First-principles data

Task: estimate the harmonic transition-state theory on optB88-vdW//rev-vdW-DF2 result for the reaction CH3OH* → CH3O* + H* on Ru(10-15) precovered with 1.2 chd per nm² (1.69 nm² cell, chd: 1,3-cyclohexadiene) (remark: the same calculation in rev-vdW-DF2 missed its lab check on clean surfaces' barriers; any barrier to entering the layer is left out).
Answer: common logarithm of the reaction probability per surface collision from the gas phase at 300 °C, layer blocking not included -0.2

Q: What does harmonic transition-state theory on RPBE//rev-vdW-DF2 give for (CH3)2NNH2* decomposition into N(CH3)2* and NH2* on the Rh(111) surface carrying 1.9 acac groups per nm² (1.57 nm² cell, acac: acetylacetonate) (remark: any barrier to entering the layer is left out; may be too fast, as any rise to the separated fragments isn't counted)?
A: The common logarithm of the reaction probability per surface collision from the gas phase at 300 °C, layer blocking not included is -7.2.

Task: estimate the harmonic transition-state theory on RPBE//rev-vdW-DF2 result for the reaction Mo((CH3)3CN)2Cl2* → Mo((CH3)3CN)Cl2* + (CH3)3CN* on Mo(110) precovered with 11.4 O per nm² (1.75 nm² cell) (remark: the layer has a lower arrangement that the search missed; the layer rearranges into a higher form than its reference, and a lower one may exist; may be too fast, as any rise to the separated fragments isn't counted).
Answer: common logarithm of the reaction probability per surface collision from the gas phase at 300 °C, layer blocking not included -36.0